{"compound": "beta-Ga2O3", "space_group": "C2/m, no. 12", "system": "(H_i–V_O) defect complex", "method": "DFT-HSE06", "remark": "the atom fills the vacancy", "binding energy for n-type limit, E_F = E_c (isolated defects minus complex) [eV]": 0.47, "binding energy for neutral pair from neutral constituents (isolated defects minus complex) [eV]": 0.47}